According to a mean-field microkinetic model on optB88-vdW//rev-vdW-DF2 (worse than guessing on published processes), Rh(acac)3-based thermal ALD of rhodium on rhodium (211) with O2 as the reactant gas (doses: 10 Pa for 2 s then 100 Pa for 10 s, with 5 s purges, acac: acetylacetonate) (remark: this model missed its lab check; every site acts as a step edge in the model; the model has no sink for the precursor's carbon, so any that stays limits growth; crowding rests on a rough rule; saturation is unsure, as dense layers rebuild the surface; self-limited growth, with solid C favoured) has a net Rh growth per cycle (100 °C) of 0.82 atoms/nm².